Compound, Space group, System, Method, Remark, EA [eV]
Cu1 O3 Sr2 (001), #71, "top layer O, then Sr, from the bulk band edges", DFT-r2SCAN, -, 1.5
In6 Mo1 O12 (0001), #148, "top layer 3 O, then 3 O and 3 In, from the bulk band edges", DFT-HSE06, -, 4.3
Bi1 O1 P1 Sr4 (110), #107, "top layer half a layer of Sr, then Sr2BiPO, from the bulk band edges", DFT-HSE06, -, 0.9
Al1 Mn1 Nd3 S7 (10-10), #173, "top layer half a layer of Mn, then 2 S, from the bulk band edges", DFT-HSE06, 4f levels left out, 2.6
Pb1 Se3 (100), #11, "top layer Se, then Se and Pb, from the bulk band edges", r2SCAN+rVV10, -, 4.7
Mg1 P2 Si1 (100), #33, "top layer P, then Mg, from the bulk band edges", DFT-HSE06, -, 3.5
InAl4Sb5, Imm2, "(010) surface, ending in InSb over AlSb, from the bulk band edges", DFT-HSE06, -, 3.3
SrCaNi(PO4)2, P-1, "(001) surface, ending in Ni over O, from the bulk band edges", DFT-HSE06, -, 1.8
Cu1 F4 Sr1 (101), #140, "top layer F, then Sr, from the bulk band edges", DFT-r2SCAN, -, 3.4
B1 S2 (10-1), #14, "top layer S (out of BS), then 2 S, B (out of BS), S, B, B, S and BS, from the bulk band edges", r2SCAN+rVV10, -, 3.4
antifluorite Li2Se (110), -, "top layer half a layer of Li2Se, then Li2Se, from the bulk band edges", DFT-HSE06, -, 1.9
Al2 Br7 K1 (001), #14, "top layer Br (out of KBr3), then AlBr, Br, KBr2 (out of KBr3) and Br, from the bulk band edges", r2SCAN+rVV10, -, 2.9
double perovskite Ca2ScSbO6 (10-1), -, "top layer O, then O and O, from the bulk band edges", DFT-r2SCAN, -, 2.1
PbF4, I4/mmm, "(001) surface, ending in F over PbF2, from the bulk band edges", DFT-HSE06, -, 8.4
Tl2HfSe3, P21/m, "(10-1) surface, ending in Tl over Se, from the bulk band edges", r2SCAN+rVV10, -, 3.7
B6 Ba3 Ge2 O16 (011), #2, "top layer half a layer of Ba, then B, from the bulk band edges", DFT-HSE06, -, -0.2